Computed values

compound	symmetry	system	theory	remark	result
α-quartz SiO₂	P3₂21, trigonal	gold in an interstitial position, net spin 1 μB at charge 0 and 0 μB at charge -1, in a metastable form at charge 0	r2SCAN + one-dimensional multiphonon theory with HSE06 coupling	one charge is never the lowest (negative U); other routes probably dominate; depends on where the coupling is taken; such values missed their lab check badly, and real capture can be far faster	direct multiphonon capture cross-section at 300 K (hole capture at charge -1) 6.4e-18 cm²
InGaZnO₄	P2/m, monoclinic	oxygen vacancy, with its cations ordered, on the O site with 3 In + 1 Zn neighbours at a mean 2.12 Å, net spin 1 μB at charge +1 and 0 μB at charge 0, in a metastable form at charge 0	HISS + one-dimensional multiphonon theory with HSE06 coupling	one charge is never the lowest (negative U); one vibration describes it poorly; near or past the s-wave limit, so it only shows fast capture; such values missed their lab check badly, and real capture can be far faster	direct multiphonon capture cross-section at 300 K (electron capture at charge +1) 5.2e-12 cm²
monoclinic HfO₂	-	rhodium in an interstitial position, net spin 0 μB at charge +3 and 1 μB at charge +2	r2SCAN + one-dimensional multiphonon theory with HSE06 coupling	a lower electronic state was found; the host also self-traps holes; the repulsion is overstated; depends on where the coupling is taken; such values missed their lab check badly, and real capture can be far faster	direct multiphonon capture cross-section at 300 K (hole capture at charge +2) 4.3e-24 cm²
GaAs	-	phosphorus replacing gallium, net spin 0 μB at charge +2 and 1 μB at charge +1	DD-r2SCAN + one-dimensional multiphonon theory with HSE06 coupling	other routes probably dominate; depends on where the coupling is taken; such values missed their lab check badly, and real capture can be far faster	direct multiphonon capture cross-section at 300 K (hole capture at charge +1) 2e-20 cm²
alpha-Al₂O₃	-	sulfur replacing oxygen, net spin 0 μB at charge +4 and 1 μB at charge +3	DD-r2SCAN + one-dimensional multiphonon theory with HSE06 coupling	it has rearranged away from the named sites; one charge is never the lowest (negative U); an unsure charge correction; the carrier changes its orbital on the way; from an extrapolated curve; other routes probably dominate; such values missed their lab check badly, and real capture can be far faster	direct multiphonon capture cross-section at 300 K (electron capture at charge +4) 2.7e-23 cm²
β-Si₃N₄	-	phosphorus replacing nitrogen, on the N site with 3 Si neighbours at a mean 1.74 Å, net spin 0 μB at charge 0 and 1 μB at charge -1	r2SCAN + one-dimensional multiphonon theory with HSE06 coupling	one charge is never the lowest (negative U); other routes probably dominate; such values missed their lab check badly, and real capture can be far faster	direct multiphonon capture cross-section at 300 K (hole capture at charge -1) 1.2e-23 cm²
bixbyite In₂O₃	Ia-3, cubic	lithium replacing indium, on the In site with 6 O neighbours at a mean 2.19 Å, net spin 1 μB at charge +1 and 0 μB at charge 0	HSE06 + one-dimensional multiphonon theory	the same atoms are lower as another defect; the carrier changes its orbital on the way; the host also self-traps holes; from an extrapolated curve; near or past the s-wave limit, so it only shows fast capture; depends on where the coupling is taken; such values missed their lab check badly, and real capture can be far faster	direct multiphonon capture cross-section at 300 K (hole capture at charge 0) 3.4e-15 cm²; direct multiphonon capture cross-section at 150 K (hole capture at charge 0) 3.3e-15 cm²; direct multiphonon capture cross-section at 450 K (hole capture at charge 0) 3.4e-15 cm²; direct multiphonon capture coefficient at 300 K (hole capture at charge 0) 1.8e-08 cm³/s; activation energy of the capture cross-section near 300 K (hole capture at charge 0) 0.00 eV
monoclinic ZrO₂	P2₁/c, monoclinic	oxygen vacancy, on the O site with 4 Zr neighbours at a mean 2.21 Å, net spin 1 μB at charge +1 and 0 μB at charge 0, in a metastable form at charge +1	DD-r2SCAN + one-dimensional multiphonon theory with HSE06 coupling	other routes probably dominate; near or past the s-wave limit, so it only shows fast capture; such values missed their lab check badly, and real capture can be far faster	direct multiphonon capture cross-section at 300 K (electron capture at charge +1) 1.4e-16 cm²
zinc blende Si₀.₅Ge₀.₅	F-43m, cubic	rhenium replacing silicon, an ordered alloy, net spin 2 μB at charge +1 and 1 μB at charge 0	r2SCAN + one-dimensional multiphonon theory with HSE06 coupling	one charge would lose its carrier to a band; other routes probably dominate; depends on where the coupling is taken; such values missed their lab check badly, and real capture can be far faster	direct multiphonon capture cross-section at 300 K (hole capture at charge 0) 1.9e-22 cm²
GaN	-	osmium replacing gallium, net spin 0 μB at charge +1 and 1 μB at charge 0	HISS + one-dimensional multiphonon theory with HSE06 coupling	from an extrapolated curve; other routes probably dominate; such values missed their lab check badly, and real capture can be far faster	direct multiphonon capture cross-section at 300 K (electron capture at charge +1) 6.5e-15 cm²
CuAu-type In₀.₅Ga₀.₅As	-	technetium replacing gallium, net spin 1 μB at charge +1 and 0 μB at charge 0	DD-r2SCAN + one-dimensional multiphonon theory with HSE06 coupling	other routes probably dominate; such values missed their lab check badly, and real capture can be far faster	direct multiphonon capture cross-section at 300 K (electron capture at charge +1) 6.5e-24 cm²; direct multiphonon capture cross-section at 300 K (hole capture at charge 0) 1.8e-20 cm²
Ge	-	germanium vacancy, net spin 2 μB at charge -2 and 1 μB at charge -3	DD-r2SCAN + one-dimensional multiphonon theory with HSE06 coupling	the spin is unsure; from an extrapolated curve; other routes probably dominate; such values missed their lab check badly, and real capture can be far faster	direct multiphonon capture cross-section at 300 K (electron capture at charge -2) 6.1e-17 cm²
beta-Ga₂O₃	C2/m, monoclinic	tellurium replacing oxygen, on the O site with 3 Ga neighbours at a mean 1.91 Å, net spin 0 μB at charge +6 and 1 μB at charge +5, in a metastable form at charge +6	HSE06 + one-dimensional multiphonon theory	it has rearranged away from the named sites; the same atoms are lower as another defect; one charge is never the lowest (negative U); an unsure charge correction; from an extrapolated curve; other routes probably dominate; such values missed their lab check badly, and real capture can be far faster	direct multiphonon capture cross-section at 300 K (electron capture at charge +6) 6.6e-16 cm²; direct multiphonon capture cross-section at 150 K (electron capture at charge +6) 5.1e-16 cm²; direct multiphonon capture cross-section at 450 K (electron capture at charge +6) 1.3e-15 cm²; direct multiphonon capture coefficient at 300 K (electron capture at charge +6) 1.5e-08 cm³/s; activation energy of the capture cross-section near 300 K (electron capture at charge +6) 0.03 eV
diamond cubic Si	Fd-3m	S on Si's site next to a vacancy of Si, net spin 1 μB at charge +1 and 0 μB at charge 0	r2SCAN + one-dimensional multiphonon theory with HSE06 coupling	the spin is unsure; a lower electronic state was found; the carrier changes its orbital on the way; from an extrapolated curve; such values missed their lab check badly, and real capture can be far faster	direct multiphonon capture cross-section at 300 K (hole capture at charge 0) 1.2e-15 cm²
4H-SiC	-	hydrogen in an interstitial position, net spin 0 μB at charge +1 and 1 μB at charge 0	r2SCAN + one-dimensional multiphonon theory with HSE06 coupling	a lower electronic state was found; one charge is never the lowest (negative U); one vibration describes it poorly; from an extrapolated curve; other routes probably dominate; such values missed their lab check badly, and real capture can be far faster	direct multiphonon capture cross-section at 300 K (electron capture at charge +1) 3.6e-16 cm²
InP	-	iridium replacing indium, net spin 0 μB at charge +2 and 1 μB at charge +1	HISS + one-dimensional multiphonon theory with HSE06 coupling	such values missed their lab check badly, and real capture can be far faster	direct multiphonon capture cross-section at 300 K (hole capture at charge +1) 1.1e-15 cm²